First-principles data

| Compound | Space group | Case | Theory | Seebeck coefficient without doping at 300 K on which both models of scattering agree [μV/K] |
|---|---|---|---|---|
| Li2TbGa | Fm-3m | temperature: 300 | PBEsol | -13 |
| trigonal Li₃YBi₂ | No. 164 | temperature: 300 | r2SCAN | 0 |